First-principles data

## ZnMe2 adsorbed on fluorinated monoclinic HfO2(-111), with 18.3 F per nm², not dissociated, surface concentration 0.76E14 cm-2
ωB97M-V//r²SCAN+rVV10 results
remark: not checked against measurements; the surface is metastable, as it has a lower form
adsorption energy (negative if bound): -0.46 eV

## CaSi in Cmcm, 0.2 atomic percent excess calcium
RPBE + transition-state theory with r²SCAN vibrations results
remark: the same calculation in r2SCAN missed its lab check on diffusion in compounds; a lower path may exist
Arrhenius activation energy at 300 °C of the net-transport (not tracer) diffusivity of Si (along c): 0.60 eV
log10 of the net-transport (not tracer) diffusivity of Si in cm²/s at 100 °C (along c): -12.9
log10 of the net-transport (not tracer) diffusivity of Si in cm²/s at 300 °C (along c): -10.1
log10 of the net-transport (not tracer) diffusivity of Si in cm²/s at 400 °C (along c): -9.3

## amorphous-phase InGaZnO4, O atom (bonded to 3 In and 1 Ga; to 3 In without the defect; 2.81 Å from the defect) at interstitial H (charge +1; as a hydroxyl; nearest metals In at 2.5 Å, In at 2.7 Å, In at 2.7 Å, Ga at 2.7 Å and Ga at 2.8 Å)
LAK on r²SCAN geometries results
remark: such values missed their lab check; a learned potential made the glass
quadrupole coupling C_Q of ¹⁷O: 2.81 MHz

## CH2CH adsorbate on Ru(10-15)
optB88-vdW//rev-vdW-DF2 results
remark: the same calculation in rev-vdW-DF2 missed its lab check
formation energy (against CH4(g) and H2(g)): 1.34 eV

## Ti2AlC in P63/mmc, interstitial silver (Ag_i) diffusion
RPBE on r²SCAN geometries results
remark: not checked against measurements
migration barrier (within the (001) plane): 0.25 eV
upper bound on the migration barrier (in all three dimensions): 7.73 eV
solution energy at the highest saddle (against bulk Ag): 1.52 eV

## MoF6 adsorbed on Mo(110)
RPBE//rev-vdW-DF2 results
remark: the same calculation in rev-vdW-DF2 missed its lab check on binding energies; an adsorbed state has a lower form, perhaps behind a barrier
harmonic free energy of adsorption at 10 Pa (200 °C): -0.32 eV
harmonic free energy of adsorption at 10 Pa (300 °C): -0.09 eV
harmonic free energy of adsorption at 10 Pa (400 °C): 0.13 eV

## dissociative electron attachment to gas-phase SeI4 yielding SeI3⁻ + I
r²SCAN-D4//ωB97X-D3(BJ) results
remark: not checked against measurements
thermochemical threshold energy at 0 K: -3.05 eV

## wurtzite AlN with Y on 16.7% of the cation sites, with the dopants confined to every second basal plane, stress-free, Al40Y8N48 cell, single domain
r²SCAN results
remark: not checked against measurements
elastic constant C11: 313 GPa
elastic constant C12: 131 GPa
elastic constant C13: 115 GPa
elastic constant C33: 301 GPa
elastic constant C44: 89 GPa

## α-cristobalite SiO2(101) with 4.9 single silanols per nm², surface O atom (bonded to Si, and to Hf of the adsorbate; 0.4 Å below the adsorbate-free surface's top heavy atom) beside the adsorbed product of the step Hf-O-H* + Hf(NMe2)4 → Hf-O-Hf(NMe2)3* + HNMe2 (earlier: HfCl4 binds at O-H and loses Cl as HCl, then H2O replaces the grafted group's Cl with OH, releasing HCl (three times)), coverage 0.61 per nm²
r²SCAN on r²SCAN+rVV10 geometries results
remark: the product may have lower forms
Bader charge of O (ground state): -1.47 e
Bader charge of O (with the core hole, counting its charge): -0.83 e

## non-crystalline Si3N4 with areal densities of 4.3 F and 4.3 NH per square nanometre, reaction F* + RuO4 → RuO4F* (bound by one of its O in the place of that F), A = 1.16 nm² per cell
HSE06-D3(BJ)//r²SCAN+rVV10 results
remark: r2SCAN+rVV10 missed its lab check on barriers; a higher saddle may lie on the way; its edge-sharing tetrahedra may be unusually reactive; one patch of a glass that a learned potential made; the slab has a lower form
activation barrier (from the adsorbed state): 1.71 eV
transition-state energy (relative to the separated reactants): 1.09 eV

## a-In–Ga–Zn–O with cation ratio In:Ga:Zn = 2:1:1, O atom (bonded to 3 In and 1 Ga; to 2 In, 1 Ga and 1 Zn without the defect; 3.77 Å from the defect) at an O vacancy holding two H (charge +2; as one H on metal and a hydroxyl; the missing O was bonded to 1 In, 1 Ga and 1 Zn; nearest metals Ga at 1.8 Å, Zn at 2.1 Å, In at 2.1 Å, Ga at 3.0 Å and Zn at 3.6 Å)
r²SCAN results
remark: such values missed their lab check; a learned potential made the glass; includes a lasting rearrangement of the glass
quadrupole coupling C_Q of ¹⁷O: 5.09 MHz
field-gradient asymmetry η: 0.54

## Cu_3 cluster on 1L-MoTe2, not reacted with the substrate
GGA-PBEsol results
remark: the same calculation in r2SCAN+rVV10 missed its lab check
energy of the heaped or upright form less the flat-lying form: -0.40 eV